Relaxed structures from a DFT study of the aqueous cleavage of the In-N bond of In(OH)F(H2O)-NHIn(OH)2(H2O) (a cluster model of InN) by HCl; 3 further explicit waters, its parts already together

They can include metastable forms and fragments. Learned potentials proposed many of the starting structures.

An intermediate (1 Cl, 1 F, 15 H, 2 In, 1 N and 8 O atoms, singlet), relaxed in B3LYP-D4 in a continuum of water:
28
pbc="F F F"
O 0.708 -2.83 -0.022
In 0.531 -1.193 1.573
O 2.223 -0.291 0.73
O 0.365 0.626 2.984
N -1.291 -0.627 0.577
In -1.023 0.138 -1.485
O 1.138 0.878 -1.287
O 0.734 -2.421 3.208
F -1.372 2.132 -0.838
Cl -3.358 -0.188 -2.312
O -0.617 1.039 -3.619
O -0.498 2.695 1.565
O -0.188 -1.712 -2.136
H 1.619 -3.14 -0.142
H 1.619 0.453 -0.488
H -0.275 0.494 3.702
H -0.814 2.485 0.645
H -1.912 -1.44 0.529
H 2.596 0.361 1.343
H 1.126 1.831 -1.108
H 0.714 -3.347 2.92
H 0.412 -2.425 -0.928
H -1.405 1.433 -4.028
H 0.053 1.743 -3.617
H 0.183 3.376 1.454
H -1.789 0.07 1.135
H 0.482 -1.564 -2.82
H 0.039 1.422 2.466

The products' complex (1 Cl, 1 F, 15 H, 2 In, 1 N and 8 O atoms, singlet), relaxed in B3LYP-D4 in a continuum of water:
28
pbc="F F F"
O -2.074 -0.23 -0.018
In -1.186 0.427 -1.805
O -2.018 -0.077 -3.633
O 0.624 1.478 -1.571
N -2.291 2.434 -1.817
In 1.565 -0.339 1.874
O 1.812 -1.387 0.062
O 0.907 1.589 0.947
F 3.561 0.255 1.927
Cl 1.062 0.488 4.16
O -0.536 -1.13 1.781
O 0.047 -1.486 -1.753
O 2.152 -2.36 2.904
H -2.67 0.436 0.355
H -2.092 2.983 -0.976
H 1.361 0.95 -1.913
H 0.836 1.565 -0.09
H -2.009 3.003 -2.62
H 2.663 -1.162 -0.342
H 1.49 2.331 1.171
H -1.668 -0.932 -3.925
H 1.965 -3.124 2.332
H -1.003 -1.012 2.624
H -1.16 -0.735 1.048
H -3.307 2.319 -1.87
H 0.762 -1.458 -1.001
H 1.695 -2.548 3.742
H -0.488 -2.28 -1.594

The reactants' complex (1 Cl, 1 F, 15 H, 2 In, 1 N and 8 O atoms, singlet), relaxed in B3LYP-D4 in a continuum of water:
28
pbc="F F F"
O 0.078 -2.285 1.264
In -0.53 -1.829 -0.688
O -1.182 -3.271 -1.993
O 1.65 -2.23 -1.358
N -0.193 0.253 -1.157
In -0.047 1.527 0.625
O 1.14 0.01 1.811
O -1.953 0.942 1.348
F 0.349 2.973 2.044
Cl 3.737 -0.394 0.052
O 2.006 2.175 -0.261
O -0.889 3.307 -0.613
O -2.571 -1.254 0.197
H -0.698 -2.476 1.813
H -2.134 -3.407 -1.871
H 1.939 -3.142 -1.191
H 2.322 -1.653 -0.906
H 0.65 0.355 -1.728
H 0.71 -0.911 1.698
H -2.404 -0.369 0.704
H -1.982 0.917 2.316
H 2.03 -0.101 1.399
H 2.416 2.884 0.262
H 2.647 1.417 -0.228
H -0.967 0.589 -1.737
H -1.314 3.986 -0.063
H -3.248 -1.064 -0.472
H -1.562 3.05 -1.266
